{"formula": "Zr3CoNiPdAl3", "sg": "P-6", "case": "(11-21) surface, ending in CoPd over Zr and, on the other side, ending in NiAl over Zr", "xc": "DFT-r2SCAN", "average surface energy [J/m^2]": 1.90, "mean direction-averaged surface stress (tensile positive) [N/m]": 1.7}
{"formula": "Eu2Os3B5", "sg": "C2, #5", "case": "(001) surface plane, Eu-terminated, with B beneath and, on the other side, B-terminated, with Os beneath", "xc": "DFT-r2SCAN", "average surface energy [J/m^2]": 1.94, "mean direction-averaged surface stress (tensile positive) [N/m]": 1.6}
{"formula": "Sb17S27", "sg": "P1, #1", "case": "(001) surface plane, terminated by 2.5 S (out of 3 S), with 3 Sb beneath and, on the other side, terminated by 0.5 S (out of 3 S), with Sb beneath", "xc": "r2SCAN+rVV10", "average surface energy [J/m^2]": 0.29, "mean direction-averaged surface stress (tensile positive) [N/m]": 0.1}
{"formula": "TaW3", "sg": "Immm, #71", "case": "(011) surface plane, W-terminated, with W and W beneath and, on the other side, Ta-terminated, with W beneath", "xc": "DFT-r2SCAN", "average surface energy [J/m^2]": 3.86, "mean direction-averaged surface stress (tensile positive) [N/m]": 3.7}
{"formula": "LaPdTl", "sg": "P-62m, #189", "case": "(10-10) surface plane, LaPdTl-terminated, with Tl beneath and, on the other side, Tl-terminated, with Pd beneath", "xc": "DFT-r2SCAN", "average surface energy [J/m^2]": 1.03, "mean direction-averaged surface stress (tensile positive) [N/m]": 1.0}
{"formula": "Hf2Si", "sg": "I4/mcm", "case": "(110) surface, ending in 2 Hf over Hf and, on the other side, ending in Hf over 2 Si", "xc": "DFT-r2SCAN", "average surface energy [J/m^2]": 2.66, "mean direction-averaged surface stress (tensile positive) [N/m]": 1.5}
{"formula": "TiMo5Si2", "sg": "P-4m2, #115", "case": "(100) surface plane, TiMoSi-terminated, with Mo beneath and, on the other side, Mo-terminated, with Mo2Si beneath", "xc": "DFT-r2SCAN", "average surface energy [J/m^2]": 2.86, "mean direction-averaged surface stress (tensile positive) [N/m]": 2.4}
{"formula": "YAuGe", "sg": "P63mc", "case": "(0001) surface, ending in half a plane of Y over Au and, on the other side, ending in half a plane of Y over Ge", "xc": "DFT-r2SCAN", "average surface energy [J/m^2]": 1.42, "mean direction-averaged surface stress (tensile positive) [N/m]": 1.1}